Computed values

a single Ru adatom on Cu(111) with In in a quarter of its top layer
functional: r2SCAN+rVV10
remark: functionals disagree on its spin; the added element's arrangement is assumed
distance to the nearest Cu atom (at its lowest site): 2.45 Å
height above the clean surface's outermost atom (at its lowest site): 1.06 Å
Bader charge (at its lowest site): -0.16 e
magnitude of its Hirshfeld spin moment (at its lowest site): 1.94 μB